Calculated properties

CuLi3O3 in P4_2/mnm by PBE => lattice constant a 8.771 Å, lattice constant c 3.611 Å, density 3.165 g/cm³, mean distance to the nearest neighbour 1.885 Å, shortest distance from Cu to its first shell of neighbours 1.843 Å, longest distance from Cu to its first shell of neighbours 1.892 Å; vs observed: a = 8.71, c = 3.58 Å (Li3AuO3 type, powder, X-ray diffraction), density = 3.17 g/cm³ (Li3AuO3 type, powder)
Nb2W2Se7Te in Pm, -3% biaxial strain parallel to (001) by r2SCAN+D3(BJ) => lattice constant a 5.727 Å, lattice constant b 3.306 Å, lattice constant c 13.21 Å, density 8.191 g/cm³, mean distance to the nearest neighbour 2.548 Å, strain normal to the (001) plane 1.298 %
ZnCuTi2Si4 in P-4m2, +1.2% biaxial strain parallel to (110) by PBEsol => lattice constant a 3.579 Å, lattice constant c 8.647 Å, density 5.053 g/cm³, mean distance to the nearest neighbour 2.521 Å, shortest distance from Cu to its first shell of neighbours 2.496 Å, longest distance from Cu to its first shell of neighbours 2.551 Å
SiSn in R3m, -0.5% biaxial strain in the (0001) plane by PBEsol => lattice constant a 4.192 Å, lattice constant c 42.00 Å, density 4.576 g/cm³, mean distance to the nearest neighbour 2.519 Å, shortest distance from Sn to its first shell of neighbours 2.578 Å, longest distance from Sn to its first shell of neighbours 2.804 Å
Ba3NiTa2O9 in P-3m1 by r2SCAN => lattice constant a 5.761 Å, lattice constant c 7.088 Å, density 7.960 g/cm³, mean distance to the nearest neighbour 2.163 Å; vs observed: a = 5.755, c = 7.075 Å (1:2 ordered hexagonal perovskite), density = 8.017 g/cm³ (1:2 ordered hexagonal perovskite, theoretical density from lattice parameters)
Zr2Fe3Ge in P63/mmc, +1% uniaxial strain along [0001] by PBE => lattice constant a 5.003 Å, lattice constant c 8.274 Å, density 7.826 g/cm³, mean distance to the nearest neighbour 2.609 Å, shortest distance from Fe to its first shell of neighbours 2.414 Å, longest distance from Fe to its first shell of neighbours 2.964 Å; vs observed: unstrained Zr2Fe3Ge (MgZn2 type, P63/mmc): a = 5.02, c = 8.169 Å
MgSnCd2O4 in Pmm2, +1.6% biaxial strain parallel to (001) by PBE => lattice constant a 3.635 Å, lattice constant b 7.588 Å, lattice constant c 4.782 Å, density 5.436 g/cm³, mean distance to the nearest neighbour 2.101 Å, shortest distance from Sn to its first shell of neighbours 2.198 Å
Pb3HfNb2O9 in Cmmm, +2% uniaxial strain along [010] by PBE => lattice constant a 5.743 Å, lattice constant b 17.78 Å, lattice constant c 4.094 Å, density 8.978 g/cm³, mean distance to the nearest neighbour 2.209 Å, shortest distance from Nb to its first shell of neighbours 2.026 Å
Cd3Ni2Fe in Fd-3m by PBE => lattice constant a 11.52 Å
Al2NiNb3C in Fd-3m by PBE => lattice constant a 11.70 Å
Ti2SrBaO6 in P4/mmm, +0.8% axial strain in the [001] direction by PBE => lattice constant a 3.976 Å, lattice constant c 8.027 Å, density 5.454 g/cm³, mean distance to the nearest neighbour 2.148 Å, shortest distance from Ti to its first shell of neighbours 1.963 Å, longest distance from Ti to its first shell of neighbours 2.051 Å
NiPd2Co in P4/mmm, -1.5% biaxial strain parallel to (110) by PBE => lattice constant a 3.823 Å, lattice constant c 3.581 Å, density 10.49 g/cm³, mean distance to the nearest neighbour 2.619 Å, shortest distance from Co to its first shell of neighbours 2.619 Å, longest distance from Co to its first shell of neighbours 2.744 Å